DFT results

1. MgHF (space group I41md): HSE06 hybrid DFT energy relative to the Pmn21 ordering -2.580 meV/atom
2. trilithium tantalate (space group Pmma): DFT (PBEsol) energy relative to the Pmn21 ordering 114.1 meV/atom
3. Mg2TiSiN4 (space group Pmc21): HSE06 hybrid DFT energy relative to the Pmn21 ordering -12.58 meV/atom
4. SnSSe (space group Pm): B1WC (remark: doubtful: it includes the strain energy of another functional's geometry) energy relative to the Pmn21 ordering 4.041 meV/atom
5. PdPtB (space group P2/m): HISS (remark: doubtful: it includes the strain energy of another functional's geometry) energy relative to the Pmn21 ordering -18.59 meV/atom
6. Li2SOH2 (space group P1), P1 order with 58% unlike pairs: HSE06 hybrid DFT energy relative to the Pmn21 ordering 20.60 meV/atom
7. Cd4S3Se (space group Pc): HSE06 hybrid DFT energy relative to the Pmn21 ordering 1.144 meV/atom